r²SCAN+rVV10 run on Rb2CeAcTe4 (P2/m, no. 10) finished: modulus of the Ce atomic spin moment with SO coupling = 1.04 Bohr magnetons
r²SCAN+rVV10 run on Lu(OH)2Br (P21/m, no. 11) finished: stiffness coefficient c46 = 4.4 GPa
r2SCAN run on C14 CaAl2 (P63/mmc) finished: ⟨V_Bader⟩(Ca) = 14.6 Å3, ⟨V_Bader⟩(Al) = 24.6 Å3
r2SCAN run on Ag2Zn3Al2 (C2/m, no. 12) finished: stiffness coefficient c11 = 153 GPa, stiffness coefficient c12 = 81.7 GPa, stiffness coefficient c13 = 79.0 GPa, stiffness coefficient c22 = 98.5 GPa, stiffness coefficient c23 = 69.1 GPa, stiffness coefficient c33 = 141 GPa
r²SCAN+U run on Ca2BeMnO5 (Cmc21, no. 36) finished: electron effective mass along a = 0.81 mₑ, c-axis electron effective mass = 1.4 mₑ, me* along b = 43 mₑ
r²SCAN+rVV10 run on Y2InP (R-3m) finished: D(EF) = 0.43 per eV per atom
r2SCAN run on La2MgAu3Ga4 (P-4m2, no. 115) finished: formation enthalpy = -0.72 eV atom⁻¹
r2SCAN run on AgGa6Al12 (R-3, no. 148) finished: stiffness coefficient c11 = 90.0 GPa, stiffness coefficient c12 = 68.6 GPa, stiffness coefficient c13 = 59.7 GPa, stiffness coefficient c33 = 84.7 GPa, stiffness coefficient c44 = 11.7 GPa, stiffness coefficient c14 = -1.0 GPa